DFT results

ordered AlTe<sub>0.5</sub>Se<sub>0.5</sub>, 2D sheet, in the Ga<sub>2</sub>TeSe lattice by DFT-LDA (remark: doubtful) => E<sub>vac</sub> − E<sub>CBM</sub> 3.90 eV
CdAl2Se2Te2 in C2 by PW91 (remark: doubtful: it includes the strain energy of another functional's geometry) => formation energy -0.65 eV/atom
B<sub>3</sub>N<sub>8</sub>Sc<sub>2</sub>Y<sub>3</sub> in Pm by GGA-PBEsol => Y-site bond length averaged over the 4 nearest neighbours 2.222 Å
ordered Cd<sub>0.5</sub>Hg<sub>0.5</sub>Se in P-4m2, at 4 gigapascals by DFT-LDA => cell parameter a 4.197 Å, unit-cell parameter c 5.903 Å, theoretical density 7.521 g/cc, average nearest-neighbor distance ⟨d<sub>NN</sub>⟩ 2.560 Å, minimum distance from Cd to its nearest neighbors 2.554 Å, distance from cadmium to the furthest atom in its first coordination sphere 2.554 Å
ordered Sn<sub>0.5</sub>Si<sub>0.5</sub>O<sub>2</sub> in Cmmm by r2SCAN meta-GGA => calculated VBM–CBM gap 2.99 eV
Pb2AlNbO6 in Pmm2, +1.5% biaxial strain in the (001) plane, other dimensions held by HSE06@PBE => calculated VBM–CBM gap 2.74 eV
forsterite (Mg<sub>2</sub>O<sub>4</sub>Si) in Pnma, uniaxial strain ∥ [100]: +1.6%, transverse dimensions constant by r2SCAN meta-GGA => electron band mass 0.42 mₑ
Pb₂HfNbO₆ (lead hafnium niobium oxide) in P4/mmm, no. 123, ε_[001] = -1%, uniaxial by GGA-PBEsol => cell parameter a 4.089 Å, unit-cell parameter c 8.087 Å, theoretical density 9.601 g/cc, average nearest-neighbor distance ⟨d<sub>NN</sub>⟩ 2.191 Å, minimum distance from O to its nearest neighbors 1.982 Å, distance from oxygen to the furthest atom in its first coordination sphere 2.061 Å